Calculated properties

## SnF3 in Fm-3m
DFT (PBEsol) results
mean atomic volume: 20.4 Å³ per atom

## Sn4BiAs2 in C2/m
DFT (PBEsol) results
mean atomic volume: 26.5 Å³ per atom

## Y3BiTe2 in C2/m
BEEF-vdW results
mean atomic volume: 30.5 Å³ per atom

## SrNiSi3 in I4mm
MACE-MPA-0 (machine-learned potential) results
mean atomic volume: 17.5 Å³ per atom